Q: What does DFT (r2SCAN) give for the (100) facet of BaCuGe₃ (I4mm, #107) (thickness t = 6.8 Å)?
A: The mean nearest-neighbor separation is 2.678 Å, the slab thickness d between the centres of the outermost atoms is 4.699 Å and the min. internuclear distance is 2.397 Å.

Task: estimate the DFT (r2SCAN) result for the (101̄1) facet of Ti₇Ni₆ (R3̄m, #166) (thickness t = 4.1 Å).
Answer: mean nearest-neighbor separation 2.436 Å, slab thickness d between the centres of the outermost atoms 3.407 Å and min. internuclear distance 2.337 Å

Task: estimate the DFT-PBEsol result for a (100) thin film of TiMn₂Ga₃ (~8 Å slab cut parallel to {110} of the tetragonal parent structure, with Sn occupying the outermost Ga sites).
Answer: mean nearest-neighbor separation 2.635 Å, height difference Δz between the highest and lowest atoms 6.620 Å and distance from a substituted site to the nearest host atom in the film 2.663 Å

Task: estimate the DFT (r2SCAN) result for the (101̄0) facet of CaMgPt₂Al₂ (P3̄m1, #164) (thickness t = 7.6 Å).
Answer: mean nearest-neighbor separation 2.585 Å, slab thickness d between the centres of the outermost atoms 6.282 Å and min. internuclear distance 2.393 Å